DFT results

Pt<sub>2</sub>GaSi in No. 31 was studied in r²SCAN, where its modulus of rigidity (G) equals 69 GPa and its modulus of elasticity in tension equals 184 GPa.
Within r²SCAN, La2CuN2 in I4/mmm is found to have a magnetization M of 0.00 μ_B/atom.
Tc<sub>9</sub>Al<sub>8</sub>Ge<sub>10</sub> in No. 107 (temperature: 1600) was studied in PET-MAD, by classical dynamics, where its linear thermal expansivity α averaged over 300–1600 K in MD with a foundation potential equals 10.7 ppm/K.
Within r²SCAN, Mo10As7 in P1 (no spin) is found to have a density of 8.31 g/cm³, an E<sub>coh</sub> per atom of 4.64 eV atom⁻¹ and a D(E<sub>F</sub>) of 0.561 per eV per atom.